Task: estimate the rev-vdW-DF2 result for the reaction 5 AlH3(N(CH3)3)(g) + 2 NiCp(NO)(g) → Ni2Al3(s) + 2 AlCp(g) + 5 N(CH3)3(g) + 5/2 H2(g) + 2 NH3(g) + 2 H2O(g) (remark: this method missed its lab check, putting depositions too far uphill).
Answer: reaction energy (electronic) -7.96 eV, free energy change of the reaction at 200 °C, 1 bar of each gas -11.41 eV, free energy change of the reaction at 300 °C, 1 bar of each gas -12.24 eV and free energy change of the reaction at 400 °C, 1 bar of each gas -13.06 eV

Task: estimate the rev-vdW-DF2 result for the reaction 2 [AlH(CH3)2]2(g) + 1/3 [CuI]3(g) → CuAl(s) + 2 Al(CH3)3(g) + Al(CH3)2I(g) + 2 H2(g) (remark: this method missed its lab check, putting depositions too far uphill).
Answer: reaction energy (electronic) -0.12 eV, free energy change of the reaction at 200 °C, 1 bar of each gas -2.03 eV, free energy change of the reaction at 300 °C, 1 bar of each gas -2.40 eV and free energy change of the reaction at 400 °C, 1 bar of each gas -2.76 eV

Q: What does r2SCAN+rVV10//rev-vdW-DF2 give for the reaction Mo((CH3)3CN)2(N(CH3)2)2(g) + 4 Si2Cl6(g) → MoSi2(s) + 6 SiCl4(g) + 2 CH3C(CH2)CH3(g) + 2 CH3NCH2(g) + 2 H2(g) + N2(g) (remark: this method missed its lab check, putting depositions too far uphill)?
A: The reaction energy (electronic) is 2.27 eV, the free energy change of the reaction at 200 °C, 1 bar of each gas is -3.75 eV, the free energy change of the reaction at 300 °C, 1 bar of each gas is -4.82 eV and the free energy change of the reaction at 400 °C, 1 bar of each gas is -5.88 eV.

Q: What does r2SCAN+rVV10//rev-vdW-DF2 give for the reaction 1/2 [ScI3]2(g) + 4 SiCl4(g) + 7/2 H2(g) → ScSi(s) + 3 SiCl3I(g) + 7 HCl(g) (remark: this method missed its lab check, putting depositions too far uphill)?
A: The reaction energy (electronic) is 7.20 eV, the free energy change of the reaction at 200 °C, 1 bar of each gas is 5.52 eV, the free energy change of the reaction at 300 °C, 1 bar of each gas is 5.17 eV and the free energy change of the reaction at 400 °C, 1 bar of each gas is 4.83 eV.

Q: What does optB88-vdW//rev-vdW-DF2 give for the reaction 2 MoI4(g) + (CH3)2NNH2(g) → Mo2N(s) + CH3NCH2(g) + 3/2 H2(g) + 4 I2(g) (remark: this method missed its lab check, putting depositions too far uphill)?
A: The reaction energy (electronic) is 1.68 eV, the free energy change of the reaction at 200 °C, 1 bar of each gas is -0.68 eV, the free energy change of the reaction at 300 °C, 1 bar of each gas is -1.07 eV and the free energy change of the reaction at 400 °C, 1 bar of each gas is -1.46 eV.

Task: estimate the RPBE//rev-vdW-DF2 result for the reaction NiCp(NO)(g) + 1/3 Si3H8(g) → NiSi(s) + 2/3 CpH(g) + 1/6 CH2CHCCH(g) + CO(g) + NH3(g) (remark: this method missed its lab check, putting depositions too far uphill).
Answer: reaction energy (electronic) -2.36 eV, free energy change of the reaction at 200 °C, 1 bar of each gas -3.27 eV, free energy change of the reaction at 300 °C, 1 bar of each gas -3.49 eV and free energy change of the reaction at 400 °C, 1 bar of each gas -3.70 eV

Task: estimate the RPBE//rev-vdW-DF2 result for the reaction Co(acac)3(g) + 2 SiH3CH3(g) → CoSi2(s) + 11/5 CH2CCCCH2(g) + 6 CO(g) + 121/10 H2(g) (acac: acetylacetonate) (remark: this method missed its lab check, putting depositions too far uphill).
Answer: reaction energy (electronic) 15.97 eV, free energy change of the reaction at 200 °C, 1 bar of each gas 1.76 eV, free energy change of the reaction at 300 °C, 1 bar of each gas -0.65 eV and free energy change of the reaction at 400 °C, 1 bar of each gas -3.08 eV

Q: What does rev-vdW-DF2 give for the reaction 5 Ti(N(CH3)2)4(g) + 9 SiH2Cl2(g) → Ti5Si3(s) + 6 SiHCl3(g) + 20 CH3NCH2(g) + 16 H2(g) (remark: this method missed its lab check, putting depositions too far uphill)?
A: The reaction energy (electronic) is 26.09 eV, the free energy change of the reaction at 200 °C, 1 bar of each gas is 4.57 eV, the free energy change of the reaction at 300 °C, 1 bar of each gas is 0.84 eV and the free energy change of the reaction at 400 °C, 1 bar of each gas is -2.94 eV.

Task: estimate the optB88-vdW//rev-vdW-DF2 result for the reaction Ru(dmbd)(CO)3(g) + 6 AlH3(N(CH3)3)(g) → RuAl6(s) + 6 N(CH3)3(g) + 2 CH3CHCH2(g) + 3 CO(g) + 8 H2(g) (dmbd: 2,3-dimethylbutadiene) (remark: this method missed its lab check, putting depositions too far uphill).
Answer: reaction energy (electronic) 1.65 eV, free energy change of the reaction at 200 °C, 1 bar of each gas -6.22 eV, free energy change of the reaction at 300 °C, 1 bar of each gas -7.76 eV and free energy change of the reaction at 400 °C, 1 bar of each gas -9.31 eV

Q: What does optB88-vdW//rev-vdW-DF2 give for the reaction Pt(acac)2(g) + 6/5 (CH3)2NNH2(g) → Pt(s) + 6/5 CH3NCH2(g) + 12/5 C2H2(g) + 6/5 HCN(g) + 4 CO(g) + 29/5 H2(g) (acac: acetylacetonate) (remark: this method missed its lab check, putting depositions too far uphill)?
A: The reaction energy (electronic) is 12.57 eV, the free energy change of the reaction at 200 °C, 1 bar of each gas is 1.98 eV, the free energy change of the reaction at 300 °C, 1 bar of each gas is 0.17 eV and the free energy change of the reaction at 400 °C, 1 bar of each gas is -1.66 eV.

Q: What does optB88-vdW//rev-vdW-DF2 give for the reaction Mo(N(CH3)2)4(g) + 16 H2O(g) → Mo(s) + 8 CO2(g) + 28 H2(g) + 2 N2(g) (remark: this method missed its lab check, putting depositions too far uphill)?
A: The reaction energy (electronic) is 9.24 eV, the free energy change of the reaction at 200 °C, 1 bar of each gas is -7.40 eV, the free energy change of the reaction at 300 °C, 1 bar of each gas is -9.77 eV and the free energy change of the reaction at 400 °C, 1 bar of each gas is -12.22 eV.

Q: What does rev-vdW-DF2 give for the reaction Ti(CH3)Cl3(g) + 2 SiH3N(CH3)2(g) → TiSi2(s) + 2 CH3NCH2(g) + 2 H2(g) + CH4(g) + 3 HCl(g) (remark: this method missed its lab check, putting depositions too far uphill)?
A: The reaction energy (electronic) is 3.82 eV, the free energy change of the reaction at 200 °C, 1 bar of each gas is 0.65 eV, the free energy change of the reaction at 300 °C, 1 bar of each gas is 0.06 eV and the free energy change of the reaction at 400 °C, 1 bar of each gas is -0.53 eV.